DFT results

formula & functional & result \\
\hline
Mo(110) deposited on Ta-terminated TaN(10−11) (tungsten carbide type) & r2SCAN+rVV10 & ideal work of separation 4.51 J/m^2; W_ad (capped at 2γ_metal) 4.51 J/m^2; equilibrium contact angle 70.2 °; interfacial separation 2.36 angstrom \\
In2Se3-oct/PbI2 heterobilayer & HSE06 with r2SCAN's spin-orbit shift & calculated band gap E_g of the bottom layer 2.54 eV; calculated band gap E_g of the top layer 1.50 eV \\